When Ni2PdSn2 [P3m1] (ε_biax = +0.5% in the (0001) plane) is calculated with MVS, the density of states within about 0.2 eV of the Fermi energy is 0.440 states/eV per atom. When Mn2MoS2Se4 [P3m1] is calculated with r²SCAN+rVV10, the density of states within about 0.2 eV of the Fermi energy is 0.216 states/eV per atom, the spin polarization near the Fermi level is 96.61 % and the largest on-site spin moment is 3.411 Bohr magnetons. When TaW3Cu2 [Cmmm] is calculated with optB88-vdW, the density of states within about 0.2 eV of the Fermi energy is 0.679 states/eV per atom. We ran HSE06 hybrid DFT on SrRu2Ga5 [Immm] ([010], [100] shear strain component = +1.5%) and found that its density of states within about 0.2 eV of the Fermi energy is 0.410 states/eV per atom, its strain energy is 0.637 meV per atom and its tangential stress is 0.719 GPa. We ran BEEF-vdW on Ba2HfTaO6 [P4/mmm] (ε_biax = -1% in the (110) plane) and found that its density of states within about 0.2 eV of the Fermi energy is 0.255 states/eV per atom, its strain energy is 3.365 meV per atom and its mean in-plane normal stress in the tension-positive convention is -3.585 GPa. When Nb8Ni [Fmmm] (under 4 GPa) is calculated with BLYP, the density of states within about 0.2 eV of the Fermi energy is 0.988 states/eV per atom. We ran r²SCAN-L on Fe4Pt4Ni [I4/mmm] and found that its density of states within about 0.2 eV of the Fermi energy is 0.964 states/eV per atom, its spin polarization near the Fermi level is -62.45 % and its largest on-site spin moment is 2.917 Bohr magnetons. We ran DFT (PBEsol) on NbPt [Pm-3m] and found that its density of states within about 0.2 eV of the Fermi energy is 1.476 states/eV per atom and its average Fermi velocity is 4.578 10⁵ m/s. When Pt4AuZn3 [I4/mmm] is calculated with rMS-RPBEl, the density of states within about 0.2 eV of the Fermi energy is 0.311 states/eV per atom. When Zn2Ge3 [C2/m] (at the lattice parameters of Mg2Ge3) is calculated with DFT (PBEsol), the density of states within about 0.2 eV of the Fermi energy is 0.471 states/eV per atom. When Hf2TlC [P63/mmc] (+3% uniaxial strain along [0001]) is calculated with r2SCAN meta-GGA, the density of states within about 0.2 eV of the Fermi energy is 0.225 states/eV per atom, the strain energy is 10.47 meV per atom and the longitudinal stress in uniaxial tension (+) or compression (−) is 6.368 GPa. We ran HSE12s on Ti5Ni3 [Im-3m] and found that its density of states within about 0.2 eV of the Fermi energy is 1.242 states/eV per atom. When V2IrRh [Cmmm] ([100], [001] shear strain component = +5.4%) is calculated with DFT (PBEsol), the density of states within about 0.2 eV of the Fermi energy is 0.773 states/eV per atom, the strain energy is 9.577 meV per atom and the tangential stress is 4.333 GPa. When Al3Te2Se2 [C2/m] ((100) biaxial strain, ε∥ = +1.5%, ε⊥ = 0) is calculated with r²SCAN+rVV10, the density of states within about 0.2 eV of the Fermi energy is 0.222 states/eV per atom. We ran MS0 on TiNi2Zn [P4/mmm] and found that its density of states within about 0.2 eV of the Fermi energy is 0.746 states/eV per atom and its average Fermi velocity is 3.224 10⁵ m/s. We ran TPSS on Fe2ZnSi [P4/mmm] (+4.5% [001] uniaxial strain, lateral dimensions fixed) and found that its density of states within about 0.2 eV of the Fermi energy is 0.989 states/eV per atom, its average Fermi velocity is 2.750 10⁵ m/s, its spin polarization near the Fermi level is -52.26 % and its largest on-site spin moment is 1.091 Bohr magnetons. We ran r2SCAN meta-GGA on Pt2Se3 [Cmcm] and found that its density of states within about 0.2 eV of the Fermi energy is 0.254 states/eV per atom. We ran mBEEF on MoCr5 [Cmmm] and found that its density of states within about 0.2 eV of the Fermi energy is 0.578 states/eV per atom. When copper dioxide (CuO2) [P4_2/mnm] is calculated with DFT-LDA, the density of states within about 0.2 eV of the Fermi energy is 0.976 states/eV per atom and the ΔE (vs. Cmcm phase) is 11.21 meV per atom. We ran LAK on Y2ZrIr3 [P4/mmm] (ε_biax = -1% in the (001) plane) (remark: doubtful) and found that its density of states within about 0.2 eV of the Fermi energy is 0.347 states/eV per atom. When TiRu5Al4 [P4/mmm] is calculated with r2SCAN meta-GGA, the density of states within about 0.2 eV of the Fermi energy is 0.713 states/eV per atom. When La4CoBiSb [Amm2] (+1.5% uniaxial strain parallel to [100]) is calculated with r²SCAN+rVV10, the density of states within about 0.2 eV of the Fermi energy is 0.661 states/eV per atom, the strain energy is 2.229 meV per atom and the longitudinal stress in uniaxial tension (+) or compression (−) is 1.471 GPa. We ran r2SCAN meta-GGA on Ni3Ag [Pmm2] and found that its density of states within about 0.2 eV of the Fermi energy is 0.957 states/eV per atom, its average Fermi velocity is 2.790 10⁵ m/s, its spin polarization near the Fermi level is -69.03 %, its largest on-site spin moment is 0.774 Bohr magnetons and its mL (most magnetic element) is 0.057 Bohr magnetons. When Ti4TaC5 [I4/m] is calculated with r2SCAN meta-GGA, the density of states within about 0.2 eV of the Fermi energy is 0.199 states/eV per atom, the Hill shear modulus is 210.6 GPa, the VRH Young's modulus is 504.8 GPa, the C11 is 563.9 GPa, the C12 is 137.0 GPa and the C13 is 134.8 GPa. When TaMoRh8 [Cmmm] (ε_biax = +2% in the (001) plane) is calculated with r²SCAN+SOC, the density of states within about 0.2 eV of the Fermi energy is 1.078 states/eV per atom. When UNi2P2 [I4/mmm] is calculated with HISS, the density of states within about 0.2 eV of the Fermi energy is 0.301 states/eV per atom, the spin polarization near the Fermi level is 26.21 % and the largest on-site spin moment is 2.008 Bohr magnetons. When LuNiGa5 [P4/mmm] (+4.5% biaxial strain in the (001) plane, other dimensions held) is calculated with HSE12s, the density of states within about 0.2 eV of the Fermi energy is 0.351 states/eV per atom, the strain energy is 39.33 meV per atom and the mean in-plane normal stress in the tension-positive convention is 7.373 GPa. When Mg3Pd4Ga2 [P-3m1] (+2.4% biaxial strain in the (0001) plane) is calculated with HSE06 hybrid DFT, the density of states within about 0.2 eV of the Fermi energy is 0.295 states/eV per atom and the mean in-plane normal stress in the tension-positive convention is 4.613 GPa. We ran HSE12 on Ti2RuGe2 [P4/mbm] and found that its density of states within about 0.2 eV of the Fermi energy is 0.279 states/eV per atom. We ran r2SCAN meta-GGA on Ru3Ir2Ni2 [R-3m] (ε_biax = -1% in the (10-10) plane) and found that its density of states within about 0.2 eV of the Fermi energy is 1.186 states/eV per atom, its strain energy is 5.121 meV per atom and its mean in-plane normal stress in the tension-positive convention is -6.403 GPa. When AgZnIn2 [R-3m] (ε_biax = +2.4% in the (0001) plane) is calculated with r2SCAN meta-GGA, the density of states within about 0.2 eV of the Fermi energy is 0.322 states/eV per atom, the strain energy is 4.783 meV per atom and the mean in-plane normal stress in the tension-positive convention is 1.411 GPa. We ran HSE06 hybrid DFT on MoSi2-type Cr2Al (-2% uniaxial strain parallel to [100]) and found that its density of states within about 0.2 eV of the Fermi energy is 0.468 states/eV per atom and its average Fermi velocity is 4.865 10⁵ m/s.